Calculated properties

With r²SCAN, we obtain for Ba3SmIr2O9 [P63/mmc] a resistivity times mean free path along worst axis of 137 ×10⁻¹⁶ Ω m² and a spin polarisation of current of -72 %.

Calculations on Sr3Pt4Ga2 [C2/m] with r²SCAN yield an interband ε2 (3 eV) of 11 and an interband ε2 (5 eV) of 5.1.

With r²SCAN+rVV10 shifted to the HSE06 gap, we obtain for GaSi2HS [R3m] a refractive index at 589 nm (across c) of 2.88 and a refractive index at 589 nm (along c) of 2.58.

With r²SCAN, we obtain for Ta6WFe [I4/mmm] a mean Bader basin volume (Ta) of 16.8 Å³, a mean Bader basin volume (W) of 19.5 Å³ and a mean Bader basin volume (Fe) of 14.5 Å³.

With r²SCAN, we obtain for Zr4InAl [C2/m] a wavelength (dip in reflectance) of 510 nm and a reflectance (dip in reflectance) of 50 %.

With r²SCAN+rVV10, we obtain for Rb2Te3 [Immm] an electron density of states mass of 0.75 m_e, an effective density of conduction states at 300 K of 1.6e+19 per cm³, a distance to the next conduction band of 0.78 eV, a hole mass of 1.3 m_e, a hole density of states mass of 3.2 m_e and an effective density of valence states at 300 K of 1.4e+20 per cm³.

With r²SCAN, we obtain for Sr2ZnPtO6 [P21/c] a magnetic moment of 0.20 μB/atom.

With r²SCAN, we obtain for Sr2Pd3AgSb4 [P-4m2] a states at the Fermi level of 0.38 per eV per atom.